We ran RPBE on r²SCAN+rVV10 geometries on one Ru atom on free-standing graphene with a six-atom hole (one ring) (remark: the same calculation in r2SCAN+rVV10 missed its lab check) and found that its binding energy at the most stable site, relative to the free atom (positive = bound) is 7.46 eV and its lowest-energy-site energy with respect to an adatom on the pristine monolayer is -6.54 eV.